We ran EAM (force field) on the (001) surface of Al (space group Fm-3m) (10.0 Å film) and found that its surface energy is 0.9 J/m2. In experiments on Al (Fm-3m), the mean surface energy is 0.98 J/m².